Computed values

* CrMo2Au12 (space group I4/m): PET-OMat-S (machine-learned potential) energy relative to the composition-weighted average of CrAu4 and MoAu4 in their I4/m forms -6.217 meV atom⁻¹